r2SCAN gives CaAl2Si2O8 (P-3c1) (at 300 K) a median free path (heat carriers) of 26 nm, a median speed (heat carriers) of 3.5 km/s and a median lifetime (heat carriers) of 8.0 ps.
r2SCAN+rVV10 gives KYTe2 (R-3m, rhombohedral) (for T = 300 K) a median free path (heat carriers) of 19 nm, a median speed (heat carriers) of 1.6 km/s and a median lifetime (heat carriers) of 12 ps.